Simulation summary

| formula | space group | system | method | remark | surface energy [J/m²] |
|---|---|---|---|---|---|
| monoclinic calcium metagermanate (001) | C2/c, no. 15 | 5.4 Å film | DFT-r2SCAN | - | 0.9 |
| cubic CaYIr intermetallic | F-43m, no. 216 | (110)-oriented surface, 7.1 Å film | r2SCAN+D3(BJ)-ATM+SOC | doubtful: it includes the strain energy of another functional's geometry | 1.1 |
| rhombohedral Pb3Sn2Se4Te (11-20) | R3m, no. 160 | 4.3 Å film | r2SCAN+rVV10 | doubtful: it includes the strain energy of another functional's geometry | 0.3 |
| orthorhombic indium gallium arsenide (InGaAs2) | Amm2, no. 38 | (110)-oriented surface, 8.7 Å film | DFT-HSE06 | doubtful: it includes the strain energy of another functional's geometry | 0.3 |
| tetragonal titanium molybdenum carbide (Ti4MoC4) | I4/m, no. 87 | (001)-oriented surface, 6.5 Å film | DFT-HSE06 | doubtful: it includes the strain energy of another functional's geometry | 1.8 |
| Hf4C3N | P4/mmm | (110) surface, 9.2 Å film | PET-MAD-S 1.6 (machine-learned potential) | - | 1.7 |
| tetragonal cesium nickel bromide (Cs2NiBr5) | I4mm, no. 107 | (100)-oriented surface, 18.8 Å film | HISS | doubtful: it includes the strain energy of another functional's geometry | 0.1 |
| monoclinic NbPt2Pd6 intermetallic | C2/m, no. 12 | (001)-oriented surface, 17.7 Å film | DFT-r2SCAN | - | 1.6 |
| orthorhombic BaCuGa2 intermetallic | Cmcm, no. 63 | (110)-oriented surface, 7.8 Å film | SOGGA | doubtful: it includes the strain energy of another functional's geometry | 1.0 |
| Ti2Se3 | P21/m | (010) surface, 7.0 Å film | DFT-PBEsol | - | 0.8 |
| tetragonal Ba2La4As3N2 (101) | I4/mmm, no. 139 | 14.3 Å film | PET-MAD-S 1.6 (machine-learned potential) | - | 0.7 |
| monoclinic strontium silver germanide (Sr2Ag2Ge) | C2/c, no. 15 | (010)-oriented surface, 6.0 Å film | DFT-r2SCAN | - | 0.7 |
| orthorhombic InAlAsSb (110) | Pmn21, no. 31 | 11.2 Å film | optB86b-vdW | doubtful: it includes the strain energy of another functional's geometry | 0.6 |
| trigonal Mg6PtAg2 intermetallic | P-3m1, no. 164 | (10-11)-oriented surface, 3.7 Å film | DFT-HSE06 | doubtful: it includes the strain energy of another functional's geometry | 0.9 |
| trigonal lead manganese chloride (PbMn2Cl6) | P-31m, no. 162 | (10-11)-oriented surface, 12.4 Å film | SOGGA | doubtful: it includes the strain energy of another functional's geometry | 0.2 |
| BaCaSn | Pnma | (001) surface, 19.1 Å film | DFT-PBEsol | - | 0.6 |
| monoclinic hafnium titanium nitride (HfTiN) | C2/m, no. 12 | (001)-oriented surface, 9.7 Å film | DFT-HSE06 | doubtful: it includes the strain energy of another functional's geometry | 1.9 |
| orthorhombic ZrCoGa2 intermetallic | Cmcm, no. 63 | (010)-oriented surface, 9.4 Å film | r2SCAN+rVV10 | - | 2.0 |
| tetragonal TaNb9 intermetallic | P4/mmm, no. 123 | (101)-oriented surface, 9.6 Å film | AM05 | doubtful: it includes the strain energy of another functional's geometry | 2.7 |
| monoclinic hafnium sulfide (Hf4S) | P2/c, no. 13 | (001)-oriented surface, 5.7 Å film | DFT-r2SCAN | - | 2.0 |
| monoclinic barium platinum arsenide (Ba6PtAs2) | C2/m, no. 12 | (010)-oriented surface, 6.9 Å film | DFT-PBEsol | - | 0.5 |
| orthorhombic Ti3Pt2PdZn2Al (010) | Amm2, no. 38 | 6.4 Å film | r2SCAN+SOC | doubtful: it includes the strain energy of another functional's geometry | 2.2 |
| trigonal In2AlNAs2 (11-20) | P3m1, no. 156 | 3.9 Å film | DFT-PBEsol | - | 0.4 |
| BaHfSe3 | Cmcm | (010) surface, 10.7 Å film | DFT-HSE06 | - | 0.2 |
| tetragonal holmium titanium germanide (HoTiGe) | P4/nmm, no. 129 | (100)-oriented surface, 4.0 Å film | DFT-PBEsol | - | 1.5 |
| rhombohedral titanium silver sulfide (Ti3AgS6) | R-3, no. 148 | (11-20)-oriented surface, 8.8 Å film | DFT-PBEsol | - | 0.6 |
| hexagonal Y2CS (11-20) | P63/mmc, no. 194 | 3.7 Å film | DFT-HSE06 | - | 1.2 |
| monoclinic lanthanum cobalt carbide (LaCoC2) | Cc, no. 9 | (010)-oriented surface, 13.5 Å film | WC | doubtful: it includes the strain energy of another functional's geometry | 1.4 |
| tetragonal copper cadmium germanium sulfide (100) | I-42m, no. 121 | 5.5 Å film | PET-OMat-S+D3(BJ) (machine-learned potential) | - | 1.0 |
| NaLiTa2S4 | P-3m1 | (10-10) surface, 11.6 Å film | r2SCAN+D3(BJ)-ATM | - | 1.6 |
| trigonal Ir7Rh2 intermetallic | P-31m, no. 162 | (11-20)-oriented surface, 7.0 Å film | vdW-DF2 | doubtful: it includes the strain energy of another functional's geometry | 2.2 |
| trigonal rhodium nickel telluride (RhNi2Te6) | P-31m, no. 162 | (10-10)-oriented surface, 5.8 Å film | PET-OMat-S (machine-learned potential) | - | 0.5 |